Formula	Case	Functional	Remark	Areal density of contacts from the film's Hf to the electrode's Pd [per nm²]	Shortest length of contacts from the film's Hf to the electrode's Pd [Å]	Mean length of contacts from the film's Hf to the electrode's Pd [Å]
metal-ferroelectric-metal stack of (111)-oriented Pca2_1 Hf0.5Zr0.5O2 and Pd(111) electrodes at zero bias	6 cation planes thick, ordered alloy, fcc Pd strained to fit the film, abrupt single-domain model, polarization counted from cubic fluorite, at the interface that the polarization points toward	r2SCAN+rVV10	not checked against measurements	13.3	2.87	3.25